Computed values

Q: What does r²SCAN molecular dynamics give for the recoil ejection of NH from the surface of β-Si3N4(0001) with 6.0 NH2 and 6.0 NH per nm² (kick along the outward normal to the group NH as a whole, which has 2 N-Si bonds to the surface and whose N lies 2.35 Å below the highest atom, 1.50 nm² cell at 0 K, one trajectory after a recoil of 11.26 eV)?
A: The kinetic energy of the NH along the normal (at 71.56 fs) is 0.27 eV, the kinetic energy of the NH along the normal (at 98.56 fs) is 0.29 eV and the kinetic energy of the NH along the normal (at 124.04 fs) is 0.29 eV.